compound & system & functional & remark & result \\
\hline
HfO₂/Si(001) interface with As substituting the Si of a dangling bond backed by two Si and one O & 0.5 Å into the Si from interface 1, the upper (001) face of Si against HfO2 & r²SCAN & one site in one model; not checked against measurements & passivation reaction energy (negative if exothermic) exchanging atoms with grey As and Si (Fermi level at mid-gap of Si) -0.10 eV \\
a Si dangling bond (backed by two O and one Si) with As in place of the Si near the interface of SiO2 on Si0.75Ge0.25(110) strained to Si & 1.4 Å into the amorphous SiO2 from interface 1 & r²SCAN & one site in one model; not checked against measurements & passivation reaction energy (negative if exothermic) exchanging atoms with grey As and Si (Fermi level at mid-gap of Si0.75Ge0.25) 1.28 eV \\
Si dangling bond (backed by two Si and one O) with As in place of the Si near the interface of HfO2/SiO2 on Si(001) & 0.5 Å into the Si from interface 4, the lower (001) face of Si against SiO2 & HISS & one site in one model; not checked against measurements & passivation reaction energy (negative if exothermic) exchanging atoms with grey As and Si (Fermi level at mid-gap of Si) -0.11 eV \\